one Al atom on free-standing graphene with a four-atom hole (one C and its three neighbours) whose 6 rim atoms each carry one H, at the transition state for passing through | r2SCAN+rVV10 | out-of-plane distance from the center plane of the sheet: 0.01 angstrom | net Bader charge of Al: 1.59 e | Hirshfeld magnetic moment of Al: 0.46 μ_B | net spin moment: 1 μ_B | r$_{min}$(Al–C): 1.97 angstrom | sheet distortion energy (E$_{dist}$): 2.76 eV
VN (amorphous), spin-degenerate calculation | RPBE on rescaled r2SCAN cells (remark: not checked against measurements; a learned potential made the glass) | mass density (ρ$_m$): 5.33 g/cm3
dissociative electron attachment to gas-phase SiF$_2$(NH$_3$) producing SiF$_2$⁻ and NH$_3$ | CCSD(T)//ωB97X-D3(BJ) (remark: not checked against measurements) | E$_{th}$ (thermochemical, 0 K): 0.37 eV
zinc-blende SiGe (space group F$\bar{4}$3m), Si vacancy complexed with H at an interstitial site, an ordered alloy, charge -3, atom: Ge with 3 Si at 2.42 to 2.43 Å, 2.0 Å from the defect | r2SCAN ΔSCF (remark: such values missed their lab check; one k-point can split like atoms by about 0.3 eV) | ΔE$_B$(Ge 2p) relative to the perfect crystal: -1.62 eV | initial-state contribution to the Ge 2p core-level shift relative to the perfect crystal: -1.59 eV | final-state contribution to the Ge 2p core-level shift relative to the perfect crystal: -0.03 eV